Simulation summary

BEEF-vdW gives rhombohedral KZnN3O6 (R3) (remark: doubtful) a directionally averaged hole effective mass (harmonic mean) of 1.838 mₑ.
DD-r²SCANH gives monoclinic InAl3STe5 (Cm) (pressure: 3 GPa) a computed band gap of 1.3 eV.
PET-OMat-S (machine-learned potential) predicts that tetragonal TiCr5Ga2 (P-4m2) (-1.5% [100] uniaxial strain) has an average volume per atom of 13 A^3/atom.
HSE06 predicts that Pt2CoPdNi4Si4 (Amm2) (-1% biaxial strain in the (001) plane) has an average volume per atom of 12 A^3/atom.
rVV10 predicts that triclinic C20H14P2O2 (P-1) has a heat of formation of -0.1 eV/atom.
PBEsol predicts that tetragonal GdCo2Ge2 (I4/mmm) (applied [001]–[100] shear of +1.5%) has a D(E) averaged from about 0.4 eV below to about 0.4 eV above EF of 0.727 states/eV per atom, an energy relative to the unstrained structure of 0.996 meV atom⁻¹ and a shear stress component of 1.390 GPa.
N12-SX gives trigonal FrKNaBi (P-3m1) (remark: doubtful: the gap is so narrow that the bands may be crossed or inverted) a computed smallest valence-to-conduction band gap at the same k-point of 0.140 eV.
r²SCAN predicts that W2Mo2CrN5 (P3m1) (+0.75% uniaxial strain along [0001]) has a lattice parameter along the a axis of 2.837 Å, a c-axis lattice parameter of 14.14 Å, a mass density of 11.49 g/cc, an average nearest-neighbour interatomic distance of 2.141 Å, a minimum first-shell coordination distance d_min of N of 2.067 Å and a maximum distance from N to its first-shell neighbors of 2.239 Å.
PBEsol+DMFT predicts that Heusler Co2MnGa has a largest long-lived d-shell local moment in the paramagnetic state of 3.298 Bohr magnetons and a largest instantaneous d-shell magnetic moment of 3.509 Bohr magnetons.
HSE06@PBE predicts that monoclinic GeSi13 (Cm) (-1.6% [010] uniaxial strain) has a computed band gap of 1.0 eV.
r²SCAN predicts that L12 Ni3Sn (Pm-3m) (-1.2% [001] uniaxial strain) has an average Fermi velocity of 1.540 10⁵ m/s, an energy relative to the unstrained structure of 0.962 meV atom⁻¹ and an applied uniaxial stress (σ > 0 for tension) of -1.986 GPa.
rMS-RPBEl gives orthorhombic PbH3F (Pnma) an electron effective mass of 0.60 mₑ.